ZrVGe [I4/mmm], (001) surface
functional: PET-MAD (on structures that it relaxed, not DFT)
dissociative adsorption barrier of gas-phase H$_2$ (MLIP, on MLIP-relaxed structures): 0.47 eV
ΔE‡(H$_2$* dissociation, MLIP//MLIP): 0.63 eV